First-principles data

HISS run on 4H-carborundum, N_C–V_C center, C(h) and C(k) sites, total magnetization 1 μ_B (q = 0) and 0 μ_B (q = -1) (remark: such values missed their lab check) finished: emission FWHM at 0 K for electron capture in charge state 0 = 0.43 eV, FWHM at 0 K of the luminescence from hole capture by a centre of charge -1 = 0.41 eV
DFT-HSE06 run on diamond cubic elemental silicon, Ge_Si–Cᵢ center, spin magnetic moments of 0 and 1 μB in charge states 0 and -1, respectively (remark: such values missed their lab check) finished: FWHM at 0 K of the luminescence from hole capture by a centre of charge -1 = 0.15 eV
DD-r²SCAN run on sapphire (aluminium oxide), Nᵢ center, total magnetization (μB): 1 for q = 0, 0 for q = -1, metastable minimum for q = -1 (remark: such values missed their lab check) finished: emission FWHM at 0 K for electron capture in charge state 0 = 0.85 eV, FWHM at 0 K of the luminescence from hole capture by a centre of charge -1 = 0.83 eV
HISS run on α-quartz silicon(IV) oxide, B_Si–Cuᵢ center, total magnetization (μB): 1 for q = -1, 0 for q = -2, metastable minimum for q = -2 (remark: one charge is never the lowest (negative U); such values missed their lab check) finished: FWHM at 0 K of the luminescence from hole capture by a centre of charge -2 = 0.68 eV
DFT-HSE06 run on monoclinic zirconium oxide in P2₁/c, #14, C_O center, O site with 4 Zr ligands, mean bond length 2.21 Å, net spin moment 1 μB when the charge is +1 and 0 μB when it is 0, metastable geometry at charge +1 (remark: one charge is never the lowest (negative U); such values missed their lab check) finished: emission FWHM at 0 K for electron capture in charge state +1 = 0.51 eV
HISS run on monoclinic hafnium dioxide in P2₁/c, #14, W_Hf–V_Hf center, total magnetization (μB): 1 for q = +1, 0 for q = 0, metastable minimum for q = 0 (remark: one charge is never the lowest (negative U); such values missed their lab check) finished: emission FWHM at 0 K for electron capture in charge state +1 = 0.60 eV
DFT-r2SCAN run on wurtzite zinc monoxide, In_Zn–V_O center, total magnetization (μB): 0 for q = +3, 1 for q = +2, metastable minimum for q = +3 (remark: one charge is never the lowest (negative U); the pair isn't bound at some charges; one charge would lose its carrier to a band; such values missed their lab check) finished: emission FWHM at 0 K for electron capture in charge state +3 = 0.35 eV
DD-r²SCAN run on zinc-blende GaAs in F-43m, Rh on Ga's site, net spin 1 μB at charge +1 and 2 μB at charge 0 (remark: the spin is unsure; such values missed their lab check) finished: emission FWHM at 0 K for electron capture in charge state +1 = 0.11 eV, FWHM at 0 K of the luminescence from hole capture by a centre of charge 0 = 0.10 eV